Computed values

rev-vdW-DF2 predicts that the reaction Pt(CH3)2(Cp)* → Pt(CH3)(Cp)* + CH3* on Pt(111) has a Pt-C distance in the transition state (breaking bond) of 2.15 Å, a magnitude of the transition state's imaginary frequency (rigid slab) of 143 cm-1, a net Bader charge on the adsorbate in the transition state of 0.23 e and a zero-point correction to the forward barrier of -0.07 eV.